Computed values

DFT (r2SCAN) run on V6FeIr [Pm-3, no. 200] finished: theoretical Eg = 0.00 eV
DFT (r2SCAN) run on Sc4GeBiSe2 [P2/m, no. 10] finished: theoretical Eg = 0.00 eV
hybrid DFT (HSE06) run on RbPo [Pbam, no. 55] finished: theoretical Eg = 1.17 eV
hybrid DFT (HSE06) run on In2SiF6 [Fm-3m, no. 225] finished: theoretical Eg = 4.69 eV